Relaxed structures from a DFT study of Ga on As's site near the interface of Al2O3 on As-terminated GaAs(001)

They can include metastable forms and reference structures, such as a clean host or a free molecule. Learned potentials proposed many of the starting structures, and made any amorphous part.

A periodic cell (Al56As55Ga49H4O78, charge -2), relaxed in HSE06:
242
Lattice="11.3358 0 0 0 11.3358 0 -0.0883 -0.3394 31.3893" pbc="T T T"
As 3.64 3.351 0.168
As 1.048 6.42 0.205
As 7.705 7.424 0.176
As 0.903 0.404 0.365
H 11.257 5.442 0.467
As 10.38 10.031 0.517
As 4.933 10.171 0.734
As 6.619 0.604 0.881
Ga 8.641 5.312 1.346
Ga 11.174 2.51 1.592
Ga 2.769 5.241 1.614
Ga 5.432 2.69 1.725
Ga 0.096 8.069 1.752
Ga 5.91 8.089 1.795
Ga 2.812 11.01 1.868
Ga 8.613 10.926 2.051
Ga 4.252 6.683 2.882
As 7.139 3.98 2.964
As 1.339 3.823 3.08
As 9.892 6.688 3.087
As 1.464 9.49 3.233
As 4.178 1.166 3.262
As 9.966 1.15 3.262
As 7.163 9.506 3.364
Ga 5.627 5.382 4.372
Ga 8.444 2.566 4.526
Ga -0.008 5.285 4.518
Ga 2.969 7.993 4.47
Ga 2.745 2.551 4.647
Ga 0.028 10.966 4.588
Ga 5.643 10.994 4.625
Ga 8.552 8.04 4.679
As 7.074 1.111 5.993
As 4.278 3.948 5.97
As 9.884 3.925 5.999
As 1.429 6.708 5.963
As 7.053 6.65 6.017
As 4.211 9.543 6
As 9.958 9.54 6.026
As 1.403 1.049 6.051
Ga 5.627 2.507 7.402
Ga 11.294 2.477 7.412
Ga 2.833 5.313 7.397
Ga 0.038 8.105 7.406
Ga 5.669 8.148 7.386
Ga 2.846 10.968 7.445
Ga 8.501 10.987 7.391
Ga 8.483 5.312 7.45
As 1.402 3.889 8.839
As 4.241 6.748 8.845
As 7.082 9.567 8.836
As 4.255 1.076 8.862
As 9.896 1.059 8.862
As 7.058 3.887 8.864
As 9.922 6.736 8.854
As 1.414 9.536 8.857
Ga 2.822 2.482 10.267
Ga 8.471 2.476 10.278
Ga -0.019 5.301 10.258
Ga 5.659 5.34 10.257
Ga 2.829 8.142 10.285
Ga 8.499 8.148 10.258
Ga -0.021 10.941 10.254
Ga 5.685 11.004 10.262
As 1.401 1.026 11.663
As 7.099 1.057 11.742
As 4.242 3.936 11.688
As 9.853 3.935 11.7
As 1.4 6.699 11.704
As 7.097 6.729 11.712
As 4.252 9.597 11.679
As 9.879 9.555 11.722
Ga 11.26 2.437 13
Ga 5.698 2.558 13.088
Ga 2.815 5.305 13.15
Ga 11.271 8.078 13.096
Ga 5.699 8.208 13.061
Ga 2.844 10.997 13.123
Ga 8.459 5.322 13.224
Ga 8.503 10.972 13.204
As 1.361 3.766 14.435
As 4.268 1.181 14.483
As 4.306 6.808 14.496
As 1.386 9.491 14.46
As 9.96 1.087 14.552
As 7.042 9.536 14.62
As 7.045 3.882 14.684
As 9.908 6.728 14.669
Ga 11.228 5.035 15.907
Ga 2.839 8.171 15.907
Ga 0.117 10.969 15.913
Ga 5.665 11.127 15.914
Ga 2.801 2.489 15.98
Ga 5.497 5.305 16.02
Ga 8.54 2.429 16.094
Ga 8.541 8.225 16.132
As 1.939 6.056 17
As 3.691 10.204 17.165
As 9.564 10.164 17.163
As 1.865 0.607 17.404
As 3.701 4.344 17.43
As 10.125 3.6 17.523
As 7.05 6.684 17.527
As 7.038 1.019 17.567
H 5.942 2.106 17.74
H 1.488 6.319 18.419
Al 8.699 5.212 18.62
Al 10.019 9.848 19.437
Al 4.216 10.267 19.519
O 9.727 6.116 19.732
Al 6.373 7.395 19.743
O 10.876 8.338 19.98
O 5.037 8.729 20.025
O 5.286 0.295 20.111
O 8.388 10.141 20.136
O 8.176 4.343 20.181
O 2.549 10.306 20.2
Al 7.257 0.14 20.296
O 2.707 1.988 20.305
O 2.206 7.482 20.267
Al 1.164 9.075 20.426
O 0.048 10.656 20.439
Al 1.461 0.572 20.46
O 5.464 3.251 20.451
O 5.102 6.262 20.477
O 8.243 1.613 20.585
Al 4.425 1.798 20.608
O 0.242 1.965 20.641
O 0.342 4.631 20.667
Al 3.917 7.558 20.73
Al 7.234 3.076 20.846
O 2.827 4.677 20.848
Al 1.536 5.904 20.842
O 7.724 7.756 20.809
Al 1.514 3.263 20.998
Al 9.871 4.768 20.966
Al 9.572 7.428 20.952
Al 4.578 4.7 21.168
Al 9.967 1.669 21.321
Al 7.852 9.252 21.876
O 9.673 3.276 22.097
O 7.194 10.936 22.129
O 9.719 6.064 22.212
O 9.584 8.914 22.16
O 1.037 9.05 22.196
O 1.757 0.633 22.325
O 4.386 1.711 22.375
Al 10.911 10.13 22.417
O 10.129 0.408 22.517
O 3.743 7.736 22.46
O 6.997 2.913 22.618
O 1.312 6.368 22.551
O 1.456 3.446 22.937
O 4.84 4.544 22.877
O 4.135 10.263 22.932
Al 3.393 0.404 23.057
Al 2.054 7.916 23.051
O 6.656 8.541 23.169
Al 4.917 8.832 23.287
Al 5.441 2.608 23.477
Al 8.552 3.073 23.453
Al 1.328 1.801 23.634
Al 7.504 0.235 23.766
Al 1.289 5.066 23.76
Al 9.521 5.94 23.947
O 8.626 1.554 24.249
O 11.189 10.335 24.212
O 6.006 0.946 24.385
O 8.462 4.523 24.39
O 2.739 1.137 24.528
O 8.737 7.412 24.459
Al 10.033 0.415 24.583
Al 4.592 5.069 24.616
O 2.751 5.617 24.612
O 8.646 10.423 24.562
O -0.053 1.793 24.664
O 11.081 5.381 24.689
O 2.046 8.505 24.692
Al 6.723 7.687 24.824
O 4.911 8.268 24.949
O 4.943 3.332 24.966
O 6.272 5.958 25.024
Al 9.107 8.9 25.349
Al 0.766 9.535 25.43
Al 3.468 9.03 25.836
Al 7.478 4.925 25.87
Al 5.604 0.391 26.036
O 4.249 10.615 25.964
Al 2.86 0.572 26.234
O 7.55 8.556 26.243
O 10.715 8.753 26.299
Al 2.733 6.038 26.418
O 1.919 10.36 26.401
O 10.271 0.487 26.517
Al -0.052 1.973 26.473
O 4.159 5.059 26.484
Al 10.806 5.143 26.559
O 8.969 5.653 26.607
Al 4.722 3.398 26.748
O 1.699 1.907 26.801
O 6.989 0.083 26.947
O 4.456 1.536 26.857
O 10.566 3.474 26.972
O 6.537 3.858 26.977
O 1.143 5.608 26.974
O 3.165 7.695 26.977
Al 7.673 8.413 27.967
Al 11.088 8.669 28.133
Al 10.297 0.274 28.299
O 3.73 3.186 28.397
Al 8.805 5.709 28.4
O 7.344 6.741 28.393
Al 1.745 2.382 28.548
O 11.187 1.755 28.644
O 10.539 5.543 28.589
O 9.367 8.569 28.601
Al 6.931 0.139 28.668
O 1.038 7.63 28.681
O 0.184 10.324 28.655
Al 4.437 1.439 28.823
Al 6.796 3.607 28.758
Al 2.96 7.718 28.777
O 8.457 4.077 28.881
O 5.132 -0.209 29.003
O 2.644 0.879 28.992
O 6.234 1.961 28.989
Al 10.524 3.529 29.047
Al 1.034 5.751 28.951
O 8.781 -0.049 29.135
O 1.034 3.889 29.122
O 2.907 5.903 29.071
O 7.055 9.524 29.195
O 4.819 7.801 29.304
O 5.646 4.887 29.43
O 2.941 9.442 29.369
Al 1.744 10.751 29.545
Al 3.892 4.49 29.658
Al 6.111 6.605 29.735
Al 4.761 9.568 29.75
Al 8.734 9.635 30.012
H 6.918 0.473 30.819
As 9.523 3.092 31.384

A periodic cell (Al112As111Ga97H8O156), relaxed in HSE06:
484
Lattice="11.3358 11.3358 0 -11.3358 11.3358 0 -0.0883 -0.3394 31.3893" pbc="T T T"
As -1.739 3.446 0.019
As -1.708 14.828 0.051
As 1.014 6.426 0.182
As -7.778 14.727 0.168
As -3.639 18.796 0.166
As -3.791 7.332 0.307
As 3.632 14.876 0.266
As 1.131 17.87 0.259
H -0.106 5.432 0.437
As 0.892 11.734 0.406
As -10.447 11.763 0.364
H 0.061 16.818 0.511
As -0.983 21.381 0.526
As -0.993 10.025 0.566
As -6.46 10.178 0.739
As 4.934 10.195 0.704
As -4.759 11.959 0.923
As 6.619 11.979 0.874
Ga -2.698 16.736 1.331
Ga -2.761 5.283 1.384
Ga -0.189 2.518 1.607
Ga 2.674 5.211 1.576
Ga -0.157 13.875 1.626
Ga -6.013 14.049 1.711
Ga 5.395 14.024 1.736
Ga 2.723 16.632 1.687
Ga 0.081 8.035 1.757
Ga 5.98 8.177 1.763
Ga 0.058 19.442 1.784
Ga -5.43 8.196 1.872
Ga -8.567 11.047 1.866
Ga 2.814 10.984 1.866
Ga 8.607 10.968 2.045
Ga -2.749 10.957 2.072
Ga 4.207 6.754 2.675
As -4.375 15.483 2.931
As 7.075 15.323 2.999
As 4.248 18.096 3.047
As 1.301 3.844 3.102
As -1.473 6.683 3.096
As 1.341 15.203 3.148
As -1.465 18.05 3.113
As 1.586 9.354 3.22
As 1.457 20.847 3.238
As -7.203 12.523 3.276
As -1.393 12.519 3.296
As 4.148 12.498 3.265
As 9.943 12.509 3.29
As -4.178 9.553 3.447
As 7.168 9.552 3.381
Ga -0.053 5.288 4.542
Ga 5.66 16.679 4.499
Ga 0.068 10.928 4.603
Ga 5.634 11.026 4.632
Ga -5.726 11.054 4.649
Ga -8.652 13.887 4.649
Ga 8.412 13.915 4.573
Ga -2.959 13.981 4.556
Ga -0.042 16.651 4.553
Ga 2.88 19.431 4.612
Ga 0.01 22.324 4.626
Ga 3.047 7.897 4.694
Ga -2.766 8.044 4.697
Ga 2.737 13.88 4.669
Ga -5.673 16.683 4.726
Ga -2.771 19.429 4.684
As -1.476 3.935 6.026
As -4.291 6.697 6.04
As 1.391 6.672 6.017
As -1.375 9.549 6.036
As -7.11 9.58 6.037
As 4.24 9.572 6.046
As -4.286 12.49 6.008
As 7.055 12.455 6.021
As -7.168 15.278 6.042
As -1.481 15.292 6.017
As 4.237 15.295 5.993
As 1.408 18.04 5.999
As -9.96 12.407 6.083
As 1.393 12.388 6.06
As -4.26 18.098 6.101
As -1.388 20.902 6.059
Ga -5.679 8.169 7.443
Ga -2.837 11.014 7.405
Ga 8.486 11.01 7.434
Ga -0.065 13.818 7.43
Ga 5.632 13.866 7.432
Ga 0.029 19.477 7.444
Ga -0.071 2.493 7.456
Ga -2.873 5.314 7.481
Ga 2.776 5.332 7.515
Ga 0.025 8.135 7.452
Ga 5.649 8.207 7.501
Ga -8.523 10.99 7.479
Ga 2.82 10.984 7.484
Ga -5.705 13.863 7.457
Ga -2.852 16.655 7.512
Ga 2.821 16.666 7.456
As -4.255 9.595 8.844
As 1.381 15.231 8.848
As 1.365 3.885 8.895
As -1.434 6.748 8.86
As 4.222 6.768 8.892
As 1.405 9.551 8.885
As 7.087 9.604 8.893
As -7.1 12.429 8.873
As -1.454 12.412 8.875
As 4.244 12.434 8.864
As 9.879 12.411 8.892
As 7.045 15.24 8.89
As -4.294 15.251 8.897
As -1.417 18.098 8.874
As 4.23 18.102 8.872
As 1.405 20.892 8.886
Ga -0.05 5.32 10.299
Ga -2.847 8.164 10.28
Ga 2.81 8.164 10.336
Ga -5.657 11.025 10.284
Ga -0.035 10.96 10.284
Ga 5.67 11.04 10.302
Ga -8.528 13.825 10.311
Ga -2.873 13.825 10.31
Ga 2.808 13.83 10.289
Ga 8.457 13.827 10.315
Ga -0.03 16.648 10.285
Ga -5.69 16.697 10.308
Ga 5.649 16.691 10.292
Ga -2.84 19.5 10.303
Ga 2.817 19.496 10.32
Ga -0.035 22.296 10.29
As -1.503 3.951 11.724
As -4.246 6.746 11.722
As 1.383 6.713 11.722
As -7.092 9.616 11.688
As -1.468 9.57 11.729
As 4.239 9.622 11.697
As -9.945 12.371 11.686
As 1.391 12.378 11.673
As -7.105 15.28 11.706
As -1.493 15.287 11.712
As 4.23 15.282 11.695
As 1.392 18.046 11.714
As -4.244 18.08 11.733
As -1.461 20.907 11.743
As -4.248 12.406 11.754
As 7.087 12.413 11.767
Ga -0.087 2.454 13.022
Ga -0.085 13.788 13.018
Ga -0.081 8.093 13.115
Ga -5.645 8.225 13.076
Ga 5.689 8.229 13.08
Ga -8.497 11.012 13.145
Ga 2.831 11.019 13.146
Ga -5.647 13.905 13.112
Ga 5.684 13.913 13.114
Ga -0.072 19.423 13.116
Ga 2.804 5.316 13.167
Ga -2.842 10.982 13.221
Ga 8.493 10.985 13.229
Ga 2.808 16.651 13.164
Ga -2.894 5.337 13.252
Ga -2.888 16.667 13.251
As 1.361 3.775 14.44
As 1.362 15.111 14.437
As 4.297 6.817 14.493
As 1.374 9.507 14.46
As -7.081 12.531 14.494
As 4.251 12.535 14.495
As 4.299 18.151 14.494
As 1.382 20.837 14.461
As -4.3 9.548 14.625
As 7.035 9.549 14.629
As -1.385 12.429 14.554
As 9.953 12.43 14.559
As -1.436 6.737 14.673
As -4.296 15.225 14.693
As 7.036 15.23 14.696
As -1.432 18.07 14.672
Ga -0.113 5.042 15.908
Ga 2.829 8.181 15.9
Ga 0.105 10.972 15.922
Ga -5.677 11.14 15.918
Ga 5.654 11.141 15.917
Ga -0.112 16.375 15.908
Ga 2.834 19.515 15.905
Ga 0.111 22.306 15.92
Ga -8.543 13.837 16.001
Ga 2.79 13.839 16.003
Ga -5.845 16.656 16.026
Ga 5.491 16.658 16.031
Ga -2.8 8.233 16.138
Ga -2.8 13.766 16.104
Ga 8.536 13.77 16.105
Ga -2.798 19.566 16.136
As 1.929 6.073 16.99
As 1.929 17.407 16.992
As -7.649 10.207 17.154
As -1.793 10.184 17.156
As 3.681 10.208 17.151
As 9.547 10.181 17.151
As 3.683 4.372 17.434
As -9.466 11.935 17.405
As 1.865 11.936 17.405
As 3.682 15.707 17.436
As -1.2 3.595 17.515
As -4.277 6.683 17.518
As -1.199 14.925 17.514
As -4.277 18.014 17.513
As -4.301 12.361 17.566
As 7.034 12.36 17.564
H -5.396 13.443 17.751
H 5.941 13.442 17.754
H 1.473 6.349 18.403
H 1.469 17.68 18.405
Al -2.629 5.207 18.598
Al -2.63 16.538 18.592
Al -1.31 9.839 19.421
Al -1.305 21.175 19.416
Al -7.106 10.254 19.503
Al 4.226 10.251 19.499
O -1.598 6.109 19.707
Al -4.947 7.386 19.733
Al 6.385 7.383 19.727
O -1.598 17.443 19.697
O -0.449 8.33 19.957
O -6.283 8.718 20.009
O 5.048 8.714 20.002
O -0.444 19.664 19.951
O -2.939 10.126 20.127
O 8.4 10.127 20.118
O -6.036 11.614 20.099
O 5.295 11.613 20.089
O -3.149 4.333 20.155
O 2.219 7.473 20.248
O -8.771 10.296 20.182
O 2.56 10.293 20.177
O -3.147 15.665 20.153
O 2.226 18.813 20.245
Al -4.07 11.46 20.287
Al 7.267 11.461 20.273
O -8.612 13.314 20.279
O 2.721 13.314 20.269
Al 1.176 9.064 20.403
O 0.054 10.647 20.423
Al -9.858 11.896 20.427
Al 1.474 11.895 20.417
O -5.86 14.573 20.431
O 5.475 14.573 20.421
Al 1.18 20.4 20.4
O 0.058 21.981 20.421
O -6.216 6.25 20.46
O 5.118 6.247 20.459
O 0.258 1.951 20.614
O 0.356 4.622 20.636
O -3.08 12.932 20.568
O 8.257 12.932 20.561
Al -6.896 13.12 20.587
Al 4.437 13.12 20.576
O 0.255 13.289 20.612
O 0.357 15.959 20.629
Al -7.401 7.545 20.71
Al 3.93 7.541 20.706
O 2.84 4.668 20.827
Al 1.548 5.894 20.814
O -3.598 7.742 20.801
O 7.738 7.741 20.789
Al -4.089 14.399 20.818
Al 7.246 14.398 20.81
O 2.841 16.005 20.817
Al 1.55 17.232 20.803
Al -1.451 4.756 20.933
Al -1.75 7.418 20.929
Al 1.53 14.591 20.948
Al -1.449 16.09 20.925
Al -1.75 18.753 20.918
Al 1.529 3.254 20.959
Al 4.59 4.686 21.143
Al 4.59 16.022 21.135
Al -1.353 1.655 21.289
Al -1.354 12.992 21.293
Al 7.868 9.239 21.848
Al -3.467 9.238 21.862
O -1.646 3.263 22.065
O -1.735 8.901 22.15
O -4.13 10.919 22.12
O 7.2 10.918 22.105
O -1.645 14.601 22.069
O -1.736 20.234 22.139
O -1.598 6.052 22.184
O 1.053 9.041 22.175
O -1.597 17.387 22.173
O 1.054 20.377 22.173
O -9.562 11.95 22.295
O 1.773 11.948 22.286
O 4.394 13.031 22.345
O -7.571 7.719 22.443
O 3.761 7.717 22.439
Al -0.407 10.119 22.388
O -6.936 13.029 22.356
Al -0.409 21.452 22.382
O 1.325 6.359 22.527
O -1.19 11.737 22.504
O 10.143 11.733 22.498
O 1.33 17.696 22.517
O -4.325 14.238 22.593
O 7.006 14.238 22.584
O 1.47 3.434 22.903
O 4.137 10.239 22.947
O 1.475 14.768 22.891
O -6.484 15.855 22.858
O 4.847 15.851 22.851
Al 2.071 7.906 23.02
O -7.2 10.239 22.96
Al -7.931 11.724 23.034
Al 3.405 11.723 23.023
Al 2.073 19.243 23.019
O -4.657 8.527 23.171
O 6.676 8.524 23.155
Al -6.398 8.81 23.274
Al 4.936 8.809 23.264
Al -2.774 3.058 23.41
Al -5.884 13.942 23.447
Al 5.445 13.947 23.435
Al -2.769 14.395 23.419
Al 1.34 1.788 23.583
Al 1.34 13.123 23.57
Al 1.305 5.049 23.719
Al -3.819 11.56 23.75
Al 7.509 11.561 23.734
Al 1.312 16.384 23.703
Al -1.802 5.928 23.911
Al -1.797 17.261 23.897
O -0.132 10.326 24.191
O -2.695 12.882 24.232
O 8.633 12.88 24.221
O -0.143 21.65 24.188
O -2.856 4.505 24.355
O -5.316 12.268 24.368
O 6.01 12.27 24.352
O -2.845 15.842 24.369
O -2.575 18.722 24.445
O -2.584 7.391 24.459
O 8.652 10.414 24.54
Al -1.288 11.741 24.536
Al 10.039 11.736 24.525
O -8.596 12.465 24.505
O 2.738 12.464 24.496
O -0.042 1.781 24.617
Al 4.609 5.052 24.591
O 2.763 5.592 24.589
O -2.676 10.416 24.563
O -0.032 13.127 24.617
Al 4.602 16.387 24.585
O -0.234 16.688 24.644
O 2.762 16.931 24.584
O -0.242 5.359 24.663
O 2.06 8.479 24.672
O 2.059 19.813 24.672
Al -4.594 7.668 24.82
Al 6.743 7.667 24.8
O -6.406 8.245 24.943
O 4.929 8.241 24.931
O 4.966 14.655 24.945
O -5.057 5.936 25.011
O -6.363 14.656 24.952
O -5.043 17.273 25.011
Al -2.216 8.888 25.337
Al -2.21 20.225 25.313
Al 0.781 9.516 25.398
Al 0.778 20.851 25.397
Al -3.848 4.888 25.821
Al -7.854 9.007 25.805
Al 3.487 9 25.802
Al -3.834 16.239 25.838
O 4.249 10.595 25.942
O -7.086 10.596 25.957
Al -5.724 11.701 26.002
Al 5.609 11.703 25.986
O 7.576 8.53 26.228
Al -8.478 11.881 26.195
Al 2.857 11.875 26.181
O -3.756 8.519 26.264
O -0.605 8.751 26.291
O -0.608 20.078 26.282
Al -0.036 1.962 26.399
Al 2.741 6.025 26.376
O -9.419 10.339 26.386
O 1.917 10.34 26.391
Al -0.014 13.311 26.395
Al 2.736 17.366 26.372
O 4.165 5.044 26.473
Al -0.513 5.112 26.507
O -1.028 11.848 26.514
O 10.288 11.83 26.505
Al -0.508 16.444 26.476
O 4.149 16.369 26.473
O -2.361 5.607 26.587
O -2.326 16.948 26.598
Al -6.592 14.724 26.724
Al 4.736 14.72 26.719
O 1.694 1.864 26.809
O -6.871 12.851 26.832
O 4.456 12.851 26.823
O 1.708 13.193 26.825
O -4.351 11.387 26.934
O 6.989 11.403 26.91
O -0.731 3.45 26.967
O 1.15 5.598 26.957
O 3.174 7.677 26.96
O -0.708 14.794 26.971
O -4.774 15.186 26.968
O 6.553 15.173 26.954
O 1.14 16.943 26.951
O 3.17 19.015 26.96
Al 7.707 8.386 27.946
Al -3.614 8.411 27.99
Al -0.211 8.689 28.108
Al -0.229 20.004 28.101
Al -0.999 11.649 28.284
Al 10.309 11.615 28.276
Al -2.513 5.649 28.36
O -7.547 14.501 28.391
O 3.778 14.489 28.413
Al -2.498 16.996 28.378
O -3.942 18.049 28.405
O -3.906 6.746 28.489
Al 1.701 2.337 28.553
O -0.789 5.511 28.596
O -1.921 8.612 28.621
Al 6.945 11.449 28.623
Al -4.392 11.473 28.646
Al 1.723 13.687 28.568
O -1.942 19.898 28.597
O -0.15 1.744 28.71
O 1.048 7.62 28.669
O 0.205 10.343 28.674
Al -6.886 12.746 28.747
Al 4.455 12.733 28.728
O -0.129 13.107 28.738
Al -4.522 14.917 28.739
Al 6.808 14.908 28.724
O -0.78 16.842 28.658
O 1.042 18.949 28.671
O 0.191 21.656 28.657
Al 2.964 7.704 28.754
Al 2.963 19.044 28.752
O -2.86 4.025 28.868
Al 1.046 5.732 28.895
O -2.852 15.368 28.882
Al 1.054 17.071 28.883
Al -0.802 3.519 29.03
O -6.19 11.107 29.008
O 5.146 11.097 28.969
O -8.676 12.212 29.016
O -5.087 13.27 28.982
O 6.239 13.265 28.972
O 1.05 3.876 29.119
O 2.912 5.892 29.073
O -2.527 11.35 29.122
O 8.788 11.284 29.114
O 2.672 12.23 29.072
Al -0.783 14.88 29.054
O 1.074 15.229 29.136
O 2.916 17.234 29.059
O -4.219 9.54 29.223
O 7.076 9.503 29.174
O -6.493 7.797 29.292
O 4.836 7.78 29.288
O -8.393 9.426 29.373
O 2.954 9.426 29.372
O -5.666 16.201 29.44
O 5.669 16.204 29.393
Al -9.586 10.742 29.532
Al 3.904 4.48 29.62
Al 1.768 10.745 29.561
Al 3.912 15.828 29.618
Al -5.226 6.579 29.736
Al 6.126 6.586 29.707
Al 4.779 9.543 29.713
Al -6.581 9.554 29.737
Al 8.756 9.639 29.972
Al -2.531 9.728 29.963
H 6.909 11.855 30.816
H -4.475 11.797 30.857
